Crystal; Symmetry; Method; Result
Tl3Sc(PO4)2; P-3m1; r²SCAN; "electron DOS mass m_de 1.4 m₀; effective density of states for electrons at T = 300 K 4e+19 cm⁻³; energy difference between the first and second conduction bands 0.68 eV; hole effective mass 5.3 m₀; effective hole mass for density of states calculations 17 m₀; hole effective density of states (Nv) at 300 K 1.8e+21 cm⁻³"
trigonal Cr3TeI7; #156; r2SCAN+U+rVV10; "electron DOS mass m_de 1.3 m₀; effective density of states for electrons at T = 300 K 3.7e+19 cm⁻³; energy offset of the next same-spin conduction band 0.03 eV; opposite-spin CB edge relative to the overall CB minimum 1.72 eV; hole effective mass 1.2 m₀; effective hole mass for density of states calculations 1.5 m₀"
monoclinic ULiBr5; #15; r2SCAN+U; "electron DOS mass m_de 18 m₀; effective density of states for electrons at T = 300 K 2e+21 cm⁻³; energy offset of the next same-spin conduction band 0.00 eV; opposite-spin CB edge relative to the overall CB minimum 1.03 eV; hole effective mass 5.8 m₀; effective hole mass for density of states calculations 4.0 m₀"
triclinic TiPbLi2Cl8; #2; r2SCAN+rVV10; "electron DOS mass m_de 9.0 m₀; effective density of states for electrons at T = 300 K 6.8e+20 cm⁻³; energy difference between the first and second conduction bands 0.08 eV; hole effective mass 1.2 m₀; effective hole mass for density of states calculations 3.3 m₀; hole effective density of states (Nv) at 300 K 1.5e+20 cm⁻³"
trigonal zinc titanium nitride; #156; r²SCAN; "electron DOS mass m_de 4.8 m₀; effective density of states for electrons at T = 300 K 2.7e+20 cm⁻³; energy difference between the first and second conduction bands 1.18 eV; hole effective mass 0.51 m₀; effective hole mass for density of states calculations 1.0 m₀; hole effective density of states (Nv) at 300 K 2.7e+19 cm⁻³"
monoclinic Sn2UNa3Se6; #12; r2SCAN+rVV10; "electron DOS mass m_de 10 m₀; effective density of states for electrons at T = 300 K 8e+20 cm⁻³; energy offset of the next same-spin conduction band 0.01 eV; hole effective mass 0.90 m₀; effective hole mass for density of states calculations 2.3 m₀; hole effective density of states (Nv) at 300 K 9e+19 cm⁻³"
orthorhombic PtRb2P2; #63; r2SCAN+rVV10; "electron DOS mass m_de 2.5 m₀; effective density of states for electrons at T = 300 K 1e+20 cm⁻³; energy difference between the first and second conduction bands 0.10 eV; hole effective mass 0.53 m₀; effective hole mass for density of states calculations 4.3 m₀; hole effective density of states (Nv) at 300 K 2.2e+20 cm⁻³"
Cd3SnBr8; R-3m; r2SCAN+rVV10; "electron DOS mass m_de 0.35 m₀; effective density of states for electrons at T = 300 K 5.1e+18 cm⁻³; energy difference between the first and second conduction bands 0.50 eV; hole effective mass 1.7 m₀; effective hole mass for density of states calculations 6.6 m₀; hole effective density of states (Nv) at 300 K 4.2e+20 cm⁻³"
monoclinic FeMgAgLaO6; #7; r2SCAN+U; "electron DOS mass m_de 1.9 m₀; effective density of states for electrons at T = 300 K 6.6e+19 cm⁻³; energy offset of the next same-spin conduction band 0.07 eV; hole effective mass 6.4 m₀; effective hole mass for density of states calculations 5.6 m₀; hole effective density of states (Nv) at 300 K 3.3e+20 cm⁻³"
cubic NiScLiGe; #216; r²SCAN; "electron DOS mass m_de 4.0 m₀; effective density of states for electrons at T = 300 K 2e+20 cm⁻³; energy difference between the first and second conduction bands 1.42 eV; hole effective mass 0.41 m₀; effective hole mass for density of states calculations 2.3 m₀; hole effective density of states (Nv) at 300 K 8.9e+19 cm⁻³"
SrLaAuS3; Cmcm; r²SCAN; "electron DOS mass m_de 0.32 m₀; effective density of states for electrons at T = 300 K 4.5e+18 cm⁻³; energy difference between the first and second conduction bands 0.31 eV; hole effective mass 1.3 m₀; effective hole mass for density of states calculations 1.5 m₀; hole effective density of states (Nv) at 300 K 4.8e+19 cm⁻³"
trigonal EuGeSbO6; #149; r²SCAN; "electron DOS mass m_de 12 m₀; effective density of states for electrons at T = 300 K 9.9e+20 cm⁻³; energy offset of the next same-spin conduction band 3.65 eV; opposite-spin CB edge relative to the overall CB minimum 3.57 eV; hole effective mass 4.1 m₀; effective hole mass for density of states calculations 4.4 m₀"
monoclinic Y2CeNa3O6; #12; r2SCAN+U; "electron DOS mass m_de 1.5 m₀; effective density of states for electrons at T = 300 K 4.6e+19 cm⁻³; energy offset of the next same-spin conduction band 0.23 eV; opposite-spin CB edge relative to the overall CB minimum 0.07 eV; effective hole mass for density of states calculations 24 m₀; hole effective density of states (Nv) at 300 K 2.9e+21 cm⁻³"
Ba2CuUO6; I4/mmm; r²SCAN; "electron DOS mass m_de 30 m₀; effective density of states for electrons at T = 300 K 4.1e+21 cm⁻³; energy offset of the next same-spin conduction band 0.01 eV; hole effective mass 1.4 m₀; effective hole mass for density of states calculations 4.3 m₀; hole effective density of states (Nv) at 300 K 2.2e+20 cm⁻³"
monoclinic NpTh2N5; #15; r²SCAN; "electron DOS mass m_de 13 m₀; effective density of states for electrons at T = 300 K 1.2e+21 cm⁻³; energy difference between the first and second conduction bands 0.00 eV; hole effective mass 1.5 m₀; effective hole mass for density of states calculations 2.3 m₀; hole effective density of states (Nv) at 300 K 8.5e+19 cm⁻³"
trigonal Sn2SrSe3; #164; r2SCAN+rVV10; "electron DOS mass m_de 0.22 m₀; effective density of states for electrons at T = 300 K 2.6e+18 cm⁻³; energy difference between the first and second conduction bands 1.05 eV; hole effective mass 0.24 m₀; effective hole mass for density of states calculations 0.22 m₀; hole effective density of states (Nv) at 300 K 2.6e+18 cm⁻³"
HgCrO4; Cmcm; r²SCAN; "electron DOS mass m_de 2.7 m₀; effective density of states for electrons at T = 300 K 1.1e+20 cm⁻³; energy difference between the first and second conduction bands 0.22 eV; hole effective mass 1.8 m₀; effective hole mass for density of states calculations 1.7 m₀; hole effective density of states (Nv) at 300 K 5.4e+19 cm⁻³"
tetragonal strontium yttrium tantalate; #87; r²SCAN; "electron DOS mass m_de 2.9 m₀; effective density of states for electrons at T = 300 K 1.3e+20 cm⁻³; energy difference between the first and second conduction bands 0.00 eV; hole effective mass 3.4 m₀; effective hole mass for density of states calculations 19 m₀; hole effective density of states (Nv) at 300 K 2.1e+21 cm⁻³"
tetragonal ordered SrSe0.5S0.5; #129; r2SCAN+rVV10; "electron DOS mass m_de 0.90 m₀; effective density of states for electrons at T = 300 K 2.2e+19 cm⁻³; energy difference between the first and second conduction bands 0.00 eV; hole effective mass 0.81 m₀; effective hole mass for density of states calculations 1.5 m₀; hole effective density of states (Nv) at 300 K 4.8e+19 cm⁻³"
BaCa6O(PO4)4; R-3m; r²SCAN; "electron DOS mass m_de 0.63 m₀; effective density of states for electrons at T = 300 K 1.3e+19 cm⁻³; energy difference between the first and second conduction bands 0.97 eV; hole effective mass 15 m₀; effective hole mass for density of states calculations 26 m₀; hole effective density of states (Nv) at 300 K 3.3e+21 cm⁻³"
rhombohedral HoPm3Rb4S8; #166; r2SCAN+rVV10; "electron DOS mass m_de 0.88 m₀; effective density of states for electrons at T = 300 K 2.1e+19 cm⁻³; energy difference between the first and second conduction bands 0.02 eV; hole effective mass 0.90 m₀; effective hole mass for density of states calculations 1.8 m₀; hole effective density of states (Nv) at 300 K 6e+19 cm⁻³"
rhombohedral UHBrCl; #160; r2SCAN+rVV10; "electron DOS mass m_de 12 m₀; effective density of states for electrons at T = 300 K 1.1e+21 cm⁻³; energy offset of the next same-spin conduction band 0.00 eV; hole effective mass 21 m₀; effective hole mass for density of states calculations 18 m₀; hole effective density of states (Nv) at 300 K 1.9e+21 cm⁻³"
orthorhombic Bi3SnNa2K3; #73; r2SCAN+rVV10; "electron DOS mass m_de 0.089 m₀; effective density of states for electrons at T = 300 K 6.7e+17 cm⁻³; energy difference between the first and second conduction bands 0.46 eV; hole effective mass 0.68 m₀; effective hole mass for density of states calculations 2.3 m₀; hole effective density of states (Nv) at 300 K 8.7e+19 cm⁻³"
monoclinic C6H10Cl6O2; #14; r2SCAN+rVV10; "electron DOS mass m_de 6.7 m₀; effective density of states for electrons at T = 300 K 4.4e+20 cm⁻³; energy difference between the first and second conduction bands 0.00 eV; hole effective mass 22 m₀; effective hole mass for density of states calculations 15 m₀; hole effective density of states (Nv) at 300 K 1.5e+21 cm⁻³"